Simulation summary

Cs3SO4Br (P-43m) was studied in PBEsol+D3, where its average electron effective mass equals 0.46 m_e.